First-principles data

| Formula | Space group | System | Theory | Remark | ω_max(Γ) [cm^-1] |
|---|---|---|---|---|---|
| AlB3As4 | R3m | on the lattice of AlB3P4 | PET-MAD-S 1.6 (machine-learned potential) | without LO-TO splitting | 794 |